Computed values

Task: estimate the HSE06@PBE result for orthorhombic Br3Cs2I3Nb2 (Amm2).
Answer: computed smallest direct gap 1.644 eV

Task: estimate the PBEsol result for orthorhombic Cd2MnO4 (Fmmm).
Answer: longest distance from O to its first shell of neighbours 2.178 Å

Q: What does PBE+D3 give for rhombohedral AlF6Ga (R-3) (+0.75% isotropic strain within the (0001) plane)?
A: The computed band gap is 5.68 eV.

Task: estimate the LDA result for orthorhombic MoP4Ta2W (Pmm2) (remark: doubtful: it includes the strain energy of another functional's geometry).
Answer: energy of formation -0.81 eV/atom

Task: estimate the WC result for a 2D slab of MoSeTe.
Answer: computed band gap 1.40 eV

Q: What does PBEsol give for SrCdF4 (R-3m)?
A: The lattice constant a is 3.957 Å, the lattice constant c is 19.24 Å, the density is 5.269 g/cm³, the mean distance to the nearest neighbour is 2.365 Å, the shortest distance from Sr to its first shell of neighbours is 2.452 Å and the longest distance from Sr to its first shell of neighbours is 2.496 Å.

Task: estimate the SCAN result for trigonal Fe2MnPt (P3m1).
Answer: net moment 2.43 μB/atom

Task: estimate the PET-OMat-S (machine-learned potential) result for rhombohedral AlAs2N3 (R3).
Answer: lowest optical phonon at the zone centre (negative if imaginary) -362.0 cm⁻¹

Q: What does r2SCAN+D3(BJ) give for orthorhombic Ga2N5Sc2Y (Imm2) (-1.6% [001] uniaxial strain)?
A: The mean electron mass is 0.36 m_e.

Q: What does PBE give for monoclinic GeO6Si2 (C2) (cell parameters taken from SnSi2O6)?
A: The mean distance to the nearest neighbour is 1.648 Å and the mean distance from the Ge site to its 4 nearest neighbours is 1.763 Å.

Q: What does PBEsol give for monoclinic Mg3O4Zn (C2/m) (-3.6% biaxial strain in (001), no Poisson relaxation) (remark: doubtful)?
A: The hole mass (harmonic mean over directions) is 1.496 m_e.

Q: What does MACE-MPA-0 (machine-learned potential) give for Zn2SnSiO6 (R3) (-2.4% biaxial strain in the (0001) plane)?
A: The volume is 10.3 Å³/atom.